r2SCAN+rVV10 run on Si(OEt)4 adsorbed on 4H-SiC(0001), with one OH on each top Si atom, 0.56 intact molecules per nm² (remark: an idealized termination) finished: deformation energy of the surface = 0.20 eV, deformation energy of the adsorbate = 0.12 eV, interaction energy of the deformed adsorbate and surface = -1.25 eV, nonlocal dispersion term of the adsorption energy = -0.61 eV
r2SCAN+rVV10 run on SF6(ads) on bare monoclinic-phase ZrO2(-111), 0.75 intact molecules per nm² finished: deformation energy of the surface = 0.02 eV, deformation energy of the adsorbate = 0.02 eV, interaction energy of the deformed adsorbate and surface = -0.48 eV, nonlocal dispersion term of the adsorption energy = -0.28 eV